First-principles data

crystal & symmetry & functional & result \\
\hline
Ag1 Bi1 Sr2 & P4/mmm, No. 123 & r2SCAN+rVV10 & ε$_2$^inter(0.5 eV) 14; ε$_2$^inter(0.75 eV) 16; ε$_2$^inter(1 eV) 16; ε$_2$^inter(1.25 eV) 19; ε$_2$^inter(1.5 eV) 18; ε$_2$^inter(2 eV) 13 \\
Ag1 Ca1 Ge2 Ni1 & I$\bar{4}$m2, No. 119 & r2SCAN & ε$_2$^inter(3 eV) 11; ε$_2$^inter(5 eV) 7.5 \\
Sc5Ru4Pd & P4/mmm & r2SCAN & ε$_2$^inter(0.5 eV) 56; ε$_2$^inter(0.75 eV) 23; ε$_2$^inter(1 eV) 15; ε$_2$^inter(1.25 eV) 11; ε$_2$^inter(1.5 eV) 11; ε$_2$^inter(2 eV) 11 \\
Ni3 Sc1 & P6$_3$/mmc, No. 194 & r2SCAN & ε$_2$^inter(3 eV) 14; ε$_2$^inter(5 eV) 7.7 \\
Ge3 Ni1 Sc1 & Cmmm, No. 65 & r2SCAN & ε$_2$^inter(3 eV) 16; ε$_2$^inter(5 eV) 12 \\
Al1 Au4 & P2$_1$3, No. 198 & r2SCAN & ε$_2$^inter(3 eV) 9.0; ε$_2$^inter(5 eV) 4.3 \\
Ca1 Cu4 Rh1 & F$\bar{4}$3m, No. 216 & r2SCAN & ε$_2$^inter(0.5 eV) 52; ε$_2$^inter(0.75 eV) 49; ε$_2$^inter(1 eV) 50; ε$_2$^inter(1.25 eV) 52; ε$_2$^inter(1.5 eV) 36; ε$_2$^inter(2 eV) 19 \\
Al1 C2 Zn1 Zr4 & P$\bar{6}$m2, No. 187 & r2SCAN & ε$_2$^inter(0.5 eV) 36; ε$_2$^inter(0.75 eV) 30; ε$_2$^inter(1 eV) 31; ε$_2$^inter(1.25 eV) 24; ε$_2$^inter(1.5 eV) 16; ε$_2$^inter(2 eV) 10 \\
Be1 Cr4 Cu1 S8 & F$\bar{4}$3m, No. 216 & r2SCAN & ε$_2$^inter(0.5 eV) 12; ε$_2$^inter(0.75 eV) 3.6; ε$_2$^inter(1 eV) 1.8; ε$_2$^inter(1.25 eV) 2.5; ε$_2$^inter(1.5 eV) 2.3; ε$_2$^inter(2 eV) 5.0 \\
Au5 Zn4 & P6$_3$/mcm, No. 193 & r2SCAN & ε$_2$^inter(0.5 eV) 184; ε$_2$^inter(0.75 eV) 61; ε$_2$^inter(1 eV) 34; ε$_2$^inter(1.25 eV) 27; ε$_2$^inter(1.5 eV) 17; ε$_2$^inter(2 eV) 13 \\
Ga5 Mg5 Sn1 & P$\bar{6}$m2, No. 187 & r2SCAN & ε$_2$^inter(0.5 eV) 170; ε$_2$^inter(0.75 eV) 117; ε$_2$^inter(1 eV) 81; ε$_2$^inter(1.25 eV) 80; ε$_2$^inter(1.5 eV) 64; ε$_2$^inter(2 eV) 31 \\
Ge6 Pt1 Y2 & Amm2, No. 38 & r2SCAN & ε$_2$^inter(0.5 eV) 59; ε$_2$^inter(0.75 eV) 49; ε$_2$^inter(1 eV) 41; ε$_2$^inter(1.25 eV) 33; ε$_2$^inter(1.5 eV) 28; ε$_2$^inter(2 eV) 22 \\
Au1 C2 S1 V4 & P$\bar{6}$m2, No. 187 & r2SCAN & ε$_2$^inter(3 eV) 9.5; ε$_2$^inter(5 eV) 12 \\
C1 Co1 Y2 Zn1 & P4/mmm, No. 123 & r2SCAN & ε$_2$^inter(3 eV) 11; ε$_2$^inter(5 eV) 5.0 \\
As1 Sc6 Sn2 & P$\bar{6}$2m, No. 189 & r2SCAN & ε$_2$^inter(0.5 eV) 42; ε$_2$^inter(0.75 eV) 25; ε$_2$^inter(1 eV) 17; ε$_2$^inter(1.25 eV) 20; ε$_2$^inter(1.5 eV) 20; ε$_2$^inter(2 eV) 16 \\
Ga5 Zn1 & P4/mmm, No. 123 & r2SCAN & ε$_2$^inter(0.5 eV) 160; ε$_2$^inter(0.75 eV) 98; ε$_2$^inter(1 eV) 86; ε$_2$^inter(1.25 eV) 72; ε$_2$^inter(1.5 eV) 46; ε$_2$^inter(2 eV) 15 \\
Al3 Co2 Mn1 & P4/mmm, No. 123 & r2SCAN & ε$_2$^inter(3 eV) 9.8; ε$_2$^inter(5 eV) 9.4 \\
HfAuGa2 & P4/mmm & r2SCAN & ε$_2$^inter(0.5 eV) 33; ε$_2$^inter(0.75 eV) 32; ε$_2$^inter(1 eV) 25; ε$_2$^inter(1.25 eV) 22; ε$_2$^inter(1.5 eV) 24; ε$_2$^inter(2 eV) 22 \\
epsilon-FeSi-type nickel monosilicide & - & r2SCAN & ε$_2$^inter(0.5 eV) 76; ε$_2$^inter(0.75 eV) 42; ε$_2$^inter(1 eV) 40; ε$_2$^inter(1.25 eV) 39; ε$_2$^inter(1.5 eV) 39; ε$_2$^inter(2 eV) 21 \\
La2Pt15Au2 & R-3m & r2SCAN & ε$_2$^inter(3 eV) 16; ε$_2$^inter(5 eV) 6.7 \\
LaNiZn2Ga & P4/mmm & r2SCAN & ε$_2$^inter(0.5 eV) 40; ε$_2$^inter(0.75 eV) 28; ε$_2$^inter(1 eV) 21; ε$_2$^inter(1.25 eV) 17; ε$_2$^inter(1.5 eV) 22; ε$_2$^inter(2 eV) 22 \\
La5Ir2Pt2 & Cmce & r2SCAN & ε$_2$^inter(3 eV) 14; ε$_2$^inter(5 eV) 8.5 \\
ZrIn & I41/amd & r2SCAN & ε$_2$^inter(0.5 eV) 40; ε$_2$^inter(0.75 eV) 31; ε$_2$^inter(1 eV) 31; ε$_2$^inter(1.25 eV) 28; ε$_2$^inter(1.5 eV) 26; ε$_2$^inter(2 eV) 19 \\
Ni1 Pd3 Sc4 & P4/mmm, No. 123 & r2SCAN & ε$_2$^inter(0.5 eV) 12; ε$_2$^inter(0.75 eV) 12; ε$_2$^inter(1 eV) 17; ε$_2$^inter(1.25 eV) 8.8; ε$_2$^inter(1.5 eV) 5.6; ε$_2$^inter(2 eV) 6.4 \\